Computed values

Formula & Space group & Case & Functional & Remark & Ionisation energy [eV] & lab value \\
\hline
Sc2SnO5 & Cmcm & (001) surface, 15.7 Å film & GGA-PBEsol & - & 5.35 & - \\
chalcopyrite CuInS2 & I-42d & (110) surface, 7.9 Å film & PBE+D4 & - & 5.06 & CuInS2 (I-42d): ionisation energy = 5.05 eV \\
ordered PbSe0.6Te0.4 & C2/m & (100) surface plane, 12.7 Å thick film & PBE0@PBE & - & 5.38 & - \\
ordered Sb2Se0.5Te2.5 & C2/m & 2D sheet, 1 monolayer & r2SCAN+rVV10 & - & 5.09 & - \\
ordered Na0.75Li0.25S & P-6m2 & (11-20) surface plane, 8.6 Å thick film & PBE+D3(BJ) & - & 4.14 & - \\
Bi1 Sb1 Se1 Te2 & C2/m & 2D sheet, 1 monolayer & rSCAN & - & 5.31 & - \\
indium monoarsenide & - & slab cut parallel to the (110) plane, ca. 9 Å thick & GGA-PBE & - & 4.89 & - \\
IrPdSi2 & Pmn21 & (100) surface, 7.0 Å film & GGA-PBE & - & 4.74 & - \\
MgZnO2 & R-3m & (11-20) surface, 4.5 Å film & PBE0@PBE & - & 6.12 & - \\
Ga6 S2 Se1 Te3 & - & neutral point defect V(S) in a sheet, 36-atom host supercell & PW91 & doubtful & 5.30 & - \\
C3 Cd2 Mg1 N6 & C2/m & (010) surface plane, 5.2 Å thick film & HSE06@PBE & - & 5.83 & - \\
potassium palladium oxide (K2PdO2) & Immm & (010) surface plane, 7.9 Å thick film & LDA & - & 2.62 & - \\
Al2 Ga1 N1 P2 & Imm2 & (100) surface plane, 9.0 Å thick film & r²SCAN & - & 5.44 & - \\
C1 Ca4 I2 Te1 & C2/m & (010) surface plane, 8.3 Å thick film & GGA-PBEsol & - & 2.85 & - \\
GeO & P4/nmm & sheet, 3 layers & rev-vdW-DF2 & - & 5.09 & - \\
alpha-quartz SiO2 & P3221 & (0001) surface, 5.5 Å film & GGA-PBE & - & 8.33 & SiO2 (amorphous): ionisation energy = 9.4 eV \\